Computed values

1. zirconium(IV) nitride (Zr₃N₄) (space group R-3m): DFT (PBEsol) effective static dielectric constant seen by a point charge 58.3
2. CaLu₂ZrSeS₅ (space group Cm): DFT (r2SCAN) effective static dielectric constant seen by a point charge 15.3
3. Li₁₂Cu₁₀Te₁₁ (space group C2): r2SCAN+rVV10 effective static dielectric constant seen by a point charge 14.1
4. Y2Se3 (space group C2/m): r2SCAN+rVV10 effective static dielectric constant seen by a point charge 15.3